Calculated properties

oxygen vacancy with incorporated nitrogen near the interface between amorphous Al2O3 and the amorphous InGaZnO4 beneath it (0.6 Å deep in a-Al2O3, measured from interface 1) was studied in r²SCAN (remark: one site in one model; the glass itself may hold the carrier; a lower electronic state wasn't relaxed; includes a wider rearrangement of the stack; the same calculation in HSE06 missed its lab check), where its thermodynamic charge-state transition energy (+3/+2) measured from the valence band top of amorphous InGaZnO4 equals 0.51 eV.
Within HISS, near-interface W_Ga plus H in an a-SiO2/a-InGaZnO4 stack (2.7 Å deep in a-InGaZnO4, measured from interface 1) (remark: one site in one model; one charge is only metastable; the glass itself may hold the carrier; the passivant doesn't stay bonded at the defect; includes a wider rearrangement of the stack; an unsure charge correction; its depth differs with its charge; the same calculation in HSE06 missed its lab check) is found to have a thermodynamic charge-state transition energy (+4/+2) measured from the valence band top of amorphous InGaZnO4 of 3.82 eV and a thermodynamic charge-state transition energy (+4/+1) measured from the valence band top of amorphous InGaZnO4 of 3.57 eV.